At the HSE06 level, intermetallic RuRhPtAl3 (space group Amm2) shows a lowest zone-center optical phonon frequency (negative if imaginary) of 113.2 cm⁻¹.

According to PET-MAD-S 1.6 (machine-learned potential), intermetallic La3ZnGa2 (space group P4/mmm) has an enthalpy of formation of -0.51 eV atom⁻¹.

At the HSE06 level, AlAs4NSb4 (space group I-4) (+0.5% uniaxial deformation along [110]) shows an E_strained − E_unstrained of 0.077 meV/atom and a uniaxial tensile stress (negative in compression) of 0.203 GPa.

At the r2SCAN level, Br2ILi (space group P63/mmc) (-1% uniaxial deformation along [1-100]) shows an E_strained − E_unstrained of 0.188 meV/atom and a uniaxial tensile stress (negative in compression) of -0.193 GPa.

At the PBEsol level, GeO6Sc2Zn (space group R-3) shows an atomic volume of 10.8 Å^3/atom.

According to HSE06, scandium oxide (Sc6O) (space group P-31m) (-3% uniaxial deformation along [0001]) has a density of states N(E) averaged over approximately EF ± 0.2 eV of 1.057 states/eV per atom, an E_strained − E_unstrained of 8.126 meV/atom and a uniaxial tensile stress (negative in compression) of -3.923 GPa.

According to PBEsol, LaScS2 (space group R3m) (remark: doubtful) has a mean Fermi speed of 3.711 10⁵ m/s.

At the vdW-DF level, intermetallic LaAuSn (space group P63mc) (-1% (0001) biaxial strain) (remark: doubtful: the average over energy may be far from the value at the Fermi level itself, and can even change the other way) shows a density of states N(E) averaged over approximately EF ± 0.2 eV of 0.283 states/eV per atom.

At the HSEsol level, magnesium lanthanum platinum phosphide (MgLaPt2P2) (space group P-3m1) shows an atomic volume of 18.2 Å^3/atom.

At the HISS level, indium aluminum phosphide (InAlP2) (space group C2/m) shows a density of states N(E) averaged over approximately EF ± 0.4 eV of 0.299 states/eV per atom.

At the PBEsol level, cesium potassium indium chloride (CsK2InCl6) (space group R3) (+1% (0001) biaxial strain) shows a lowest zone-center optical phonon frequency (negative if imaginary) of 40.57 cm⁻¹, an orientationally averaged electronic relative permittivity εr,∞ of 2.556, a mean long-wavelength refractive index of 1.599 and a double refraction (ne − no) of -0.007.

According to PBEsol, BeSe3Te2Zn4 (space group Imm2) has a lowest zone-center optical phonon frequency (negative if imaginary) of 44.82 cm⁻¹.

At the HSE06 level, ClCs4I4Tl (space group I4) (+1.6% uniaxial deformation along [100]) (remark: without LO-TO splitting) shows a highest Γ-point phonon frequency of 102 cm⁻¹.

At the DD-PBE0+SOC level, Hf2S3Se3Ti (space group R3) shows a calculated band gap of 0.54 eV.

At the PBEsol level, intermetallic CaHfIrAl (space group F-43m) shows a calculated band gap of 1.05 eV.

According to r2SCAN, gallium aluminum nitride (GaAlN2) (space group R3m) (P = 6 GPa) has an atomic volume of 10.6 Å^3/atom.